First-principles data

At the rev-vdW-DF2 level, Si at a subsurface interstitial site of Al-terminated Al3Ta(110) (Si areal density 1.4 nm⁻², energetically preferred site between 2.15 and 5 Å deep) (remark: metastable, as a structure with a displaced host atom lies over 1 eV lower) shows a vertical offset of Si above the highest atoms of the clean substrate of -3.88 Å, a minimum Si–Al interatomic distance of 2.31 Å, a minimum Si–Ta interatomic distance of 2.73 Å and a q_Bader(Si) of -2.71 e.
According to r2SCAN with semicore states, an In atom (bonded to 5 O at 2.04 to 2.35 Å) in amorphous In-Ga-Zn oxide (In:Ga:Zn = 2:2:1) (defect-free, quenched sample 6) (remark: such values missed their lab check, which had only other elements; a learned potential made the glass) has a ¹¹⁵In C_Q of -361 MHz.
At the rev-vdW-DF2 level, Cl adatom on the Ru(0001) surface with an initial Si areal density of 15.7 nm⁻² (1.02 nm² surface supercell) (remark: the layer is metastable) shows a Bader charge on the adsorbate (net) of -0.72 e, an adsorption-induced work function shift Δφ of -0.03 eV and a top harmonic vibrational frequency of the adsorbed species of 320 1/cm.
At the DD-RSH-CAM level, a La atom occupying a Hf lattice site in o-HfO2 (No. 29) (remark: this method missed its lab check on levels) shows an emission FWHM at 300 K for electron capture in charge state 0 of 0.85 eV.